Within PBEsol ΔSCF on r²SCAN+rVV10 geometries, a Cl atom (in ClF, which has no bond to the surface; bonded to F) of reacted ClF3 (split into ClF (with no bond to the surface), CH3F (with CH3 from the slab, with no bond to the surface) and F (on Si)) on amorphous SiO2 surface at a coverage of 4.1 Si-CH3 groups per nm² (surface coverage 0.69 nm⁻²) (remark: not checked against measurements; one small patch, and a learned potential made the glass; other products may be lower; less sure, as electrons probably drifted into a level that the hole pulls down; a charge-transfer final state, so the main line may lie higher) is found to have a Cl 2p3/2 chemical shift referenced to the chlorine atom bonded to 3 F in the free ClF3 molecule of -6.22 eV.

Within HSE06 ΔSCF on r²SCAN+rVV10 geometries, a Cl atom (in ClH2Si; bonded to Si) of reacted SiH2Cl2 (split into ClH2Si (on O) and Cl (on Ga)) on a-InGaZnO4 functionalized with OH at 6.9 groups/nm² (surface coverage 0.86 nm⁻²) (remark: not checked against measurements; one small patch, and a learned potential made the glass; the surface is metastable, as it has a lower form; other products may be lower) is found to have an EB(Cl 2p3/2) − EB(Cl 2p3/2, Cl bonded to Si in SiH2Cl2 gas) of -1.85 eV.

Within PBEsol ΔSCF on r²SCAN+rVV10 geometries, a Cl atom (bonded to Si; Cl-Si 2.06 Å; one of 2 alike) of intact adsorbed SiCl4 on a-Al2O3 functionalized with OH at 7.2 groups/nm² (surface coverage 0.90 nm⁻²) (remark: not checked against measurements; one small patch, and a learned potential made the glass; the surface is metastable, as it has a lower form; a bond of the surface opens) is found to have an EB(Cl 2p3/2) − EB(Cl 2p3/2, Cl bonded to Si in SiCl4 gas) of -2.14 eV.

Within PBEsol ΔSCF on r²SCAN+rVV10 geometries, a Cl atom (bonded to Si) of intact adsorbed SiHCl3 on Ir(111), with a quarter layer of O in fcc hollows (2×2) (coverage 0.98 per nm²) (remark: not checked against measurements; partly dissociated, with a bond stretched by over 18%; at best metastable, as a reacted form is lower) is found to have a Cl 2p3/2 BE shift (after adding the work function of the surface without adsorbates, reference: Cl attached to Si in SiHCl3 vapor) of -2.94 eV.

Within RPBE ΔSCF on r²SCAN+rVV10 geometries, a Cl atom (in ClMoO2; bonded to Mo, and to Ru of the surface) of the adsorbed product of the step MoO2Cl2 → MoO2Cl* + Cl* on Ru(0001), with a quarter layer of O in hcp hollows (2×2) (coverage 0.99 per nm²) (remark: not checked against measurements; the product may have lower forms) is found to have a Cl 2p3/2 BE shift (after adding the work function of the surface without adsorbates, reference: Cl attached to Mo in MoO2Cl2 vapor) of -2.55 eV.

Within r²SCAN ΔSCF on r²SCAN+rVV10 geometries, a Cl atom (bonded to Si; accepting an H bond from N) of intact adsorbed SiHCl3 on NH2/H-terminated Si(100)-(2×1) (one of each per dimer, all NH2 on the same side of the dimer row) (surface coverage 0.85 nm⁻²) (remark: not checked against measurements) is found to have an EB(Cl 2p3/2) − EB(Cl 2p3/2, Cl bonded to Si in SiHCl3 gas) of -3.76 eV, an initial-state part of BE(Cl 2p3/2) − BE(2p3/2 of Si-bonded Cl in SiHCl3 gas) of -2.22 eV and a Cl 2p3/2 BE shift due to final-state effects, referenced to Cl bound to Si in SiHCl3 vapor of -1.54 eV.

Within RPBE ΔSCF on r²SCAN+rVV10 geometries, a Cl atom (in Cl4Si2; bonded to Si; one of 2 alike) of reacted Si2Cl6 (split into Cl4Si2 (on Ni and Si) and 2 × Cl (on Si)) on pristine (010) facet of Pnma NiSi (smallest lattice constant b) (surface coverage 0.89 nm⁻²) (remark: not checked against measurements; the thin slab distorts; the surface is metastable, as it has a lower form; other products may be lower) is found to have a Cl 2p3/2 BE shift (after adding the work function of the surface without adsorbates, reference: Cl attached to Si in Si2Cl6 vapor) of -2.88 eV.

Within r²SCAN ΔSCF on r²SCAN+rVV10 geometries, a Cl atom (bonded to Al; accepting an H bond from O; one of 3 alike) of intact adsorbed AlCl3 on TiN(111) with a mixed O/OH termination (O:OH = 2:1) filling all sites of the next N layer (surface coverage 1.08 nm⁻²) (remark: not checked against measurements; an idealized termination) is found to have a Cl 2p3/2 BE shift (after adding the work function of the surface without adsorbates, reference: Cl attached to Al in AlCl3 vapor) of -3.33 eV, an initial-state contribution to the Cl 2p3/2 core-level shift relative to Cl bonded to Al in gas-phase AlCl3, with the work function of the adsorbate-free surface added of -1.75 eV and a final-state contribution to the Cl 2p3/2 core-level shift relative to Cl bonded to Al in gas-phase AlCl3, with the work function of the adsorbate-free surface added of -1.58 eV.

Within RPBE ΔSCF on r²SCAN+rVV10 geometries, a Cl atom (in Cl2Si; bonded to Si; one of 2 alike) of reacted SiCl4 (split into Cl2Si (on Co) and 2 × Cl (on Co)) on bare Co(0001) slab (surface coverage 1.19 nm⁻²) (remark: not checked against measurements; other products may be lower) is found to have a Cl 2p3/2 BE shift (after adding the work function of the surface without adsorbates, reference: Cl attached to Si in SiCl4 vapor) of -2.88 eV.

A Cl atom (bonded to W; one of 3 alike) of intact adsorbed WCl6 on bare, unpassivated (110) RuAl (surface coverage 1.00 nm⁻²) was studied in r²SCAN ΔSCF on r²SCAN+rVV10 geometries (remark: not checked against measurements; at best metastable, as a reacted form is lower; a charge-transfer final state, so the main line may lie higher), where its Cl 2p3/2 BE shift (after adding the work function of the surface without adsorbates, reference: Cl attached to W in WCl6 vapor) equals -3.02 eV and its final-state contribution to the Cl 2p3/2 core-level shift relative to Cl bonded to W in gas-phase WCl6, with the work function of the adsorbate-free surface added equals -2.16 eV.

Within HSE06 ΔSCF on r²SCAN+rVV10 geometries, a Cl atom (bonded to Zr) of intact adsorbed ZrCl4 on pristine (-111) facet of m-HfO2 (surface coverage 0.76 nm⁻²) (remark: not checked against measurements; partly dissociated, with a bond stretched by over 18%) is found to have an EB(Cl 2p3/2) − EB(Cl 2p3/2, Cl bonded to Zr in ZrCl4 gas) of -2.20 eV.

Within RPBE ΔSCF on r²SCAN+rVV10 geometries, a Cl atom (bonded to 3 W of the surface; one of 2 alike) of the adsorbed product of the step MoO2Cl* → MoO2* + Cl* (earlier: MoO2Cl2 dissociates at its bond to Cl) on bare W(110) (coverage 0.88 per nm²) (remark: not checked against measurements; the product may have lower forms) is found to have a Cl 2p3/2 BE shift (after adding the work function of the surface without adsorbates, reference: Cl attached to Mo in MoO2Cl2 vapor) of -2.08 eV.

A Cl atom (bonded to 3 Cu of the surface) of reacted SiCl2 (split into ClSi (on Cu) and Cl (on Cu)) on bare Cu(111) slab (surface coverage 1.14 nm⁻²) was studied in r²SCAN ΔSCF on r²SCAN+rVV10 geometries (remark: not checked against measurements; other products may be lower), where its Cl 2p3/2 BE shift (after adding the work function of the surface without adsorbates, reference: Cl attached to Si in SiCl2 vapor) equals -2.95 eV, its initial-state contribution to the Cl 2p3/2 core-level shift relative to Cl bonded to Si in gas-phase SiCl2, with the work function of the adsorbate-free surface added equals 0.10 eV and its final-state contribution to the Cl 2p3/2 core-level shift relative to Cl bonded to Si in gas-phase SiCl2, with the work function of the adsorbate-free surface added equals -3.05 eV.

A Cl atom (bonded to Si of the surface; one of 3 alike) of reacted AlCl3 (split into Al (on N) and 3 × Cl (on Si)) on clean β-Si3N4(0001) surface (surface coverage 0.67 nm⁻²) was studied in PBEsol ΔSCF on r²SCAN+rVV10 geometries (remark: not checked against measurements; the surface is metastable, as it has a lower form; other products may be lower), where its EB(Cl 2p3/2) − EB(Cl 2p3/2, Cl bonded to Al in AlCl3 gas) equals -1.33 eV.

Within PBEsol ΔSCF on r²SCAN+rVV10 geometries, a Cl atom (in Cl3Hf; bonded to Hf) of reacted HfCl4 (split into Cl3Hf (on Mo and O) and Cl (on Mo)) on Mo(110) surface with a 1/2 ML (2×1) oxygen overlayer in threefold sites (surface coverage 0.89 nm⁻²) (remark: not checked against measurements; other products may be lower) is found to have a Cl 2p3/2 BE shift (after adding the work function of the surface without adsorbates, reference: Cl attached to Hf in HfCl4 vapor) of -1.84 eV.

A Cl atom (in Cl3Si; bonded to Si; one of 3 alike) of reacted SiCl4 (split into Cl3H2NSi (with NH2 from the slab, with no bond to the surface) and Cl (on Al)) on (0001) face of AlN with three quarters of its outermost aluminum atoms bound to NH2 and the remainder to NH3 (surface coverage 1.00 nm⁻²) was studied in r²SCAN ΔSCF on r²SCAN+rVV10 geometries (remark: not checked against measurements; the slab has an unscreened polarization field; other products may be lower), where its EB(Cl 2p3/2) − EB(Cl 2p3/2, Cl bonded to Si in SiCl4 gas) equals -2.00 eV, its initial-state part of BE(Cl 2p3/2) − BE(2p3/2 of Si-bonded Cl in SiCl4 gas) equals -1.25 eV and its Cl 2p3/2 BE shift due to final-state effects, referenced to Cl bound to Si in SiCl4 vapor equals -0.75 eV.

Within r²SCAN ΔSCF on r²SCAN+rVV10 geometries, a Cl atom (bonded to Si and Co of the surface; one of 2 alike) of reacted SOCl2 (split into OS (on Co and Si) and 2 × Cl (on Co and Si)) on uncovered (111) face of CoSi2 with a terminal silicon–cobalt–silicon trilayer (surface coverage 0.91 nm⁻²) (remark: not checked against measurements; other products may be lower) is found to have a Cl 2p3/2 BE shift (after adding the work function of the surface without adsorbates, reference: Cl attached to S in SOCl2 vapor) of -2.39 eV, an initial-state contribution to the Cl 2p3/2 core-level shift relative to Cl bonded to S in gas-phase SOCl2, with the work function of the adsorbate-free surface added of 0.27 eV and a final-state contribution to the Cl 2p3/2 core-level shift relative to Cl bonded to S in gas-phase SOCl2, with the work function of the adsorbate-free surface added of -2.66 eV.

Within r²SCAN ΔSCF on r²SCAN+rVV10 geometries, a Cl atom (bonded to Ge of the surface) of reacted SiH2Cl2 (split into ClH2Si (on Ge) and Cl (on Ge)) on bare Ge(100) p(2×2) surface with tilted dimers (surface coverage 0.78 nm⁻²) (remark: not checked against measurements; other products may be lower) is found to have an EB(Cl 2p3/2) − EB(Cl 2p3/2, Cl bonded to Si in SiH2Cl2 gas) of -3.33 eV, an initial-state part of BE(Cl 2p3/2) − BE(2p3/2 of Si-bonded Cl in SiH2Cl2 gas) of -0.78 eV and a Cl 2p3/2 BE shift due to final-state effects, referenced to Cl bound to Si in SiH2Cl2 vapor of -2.55 eV.